Computed values

TeSe5 (C2), (111) surface
functional: r²SCAN+rVV10
surface energy: 0.26 J/m²

CrB-type GaLa (Cmcm)
functional: r²SCAN
density: 6.18 g/cm³
energy above competing phases: -14 meV/atom
cohesive energy: 4.08 eV/atom
states at Fermi level: 0.65 per eV per atom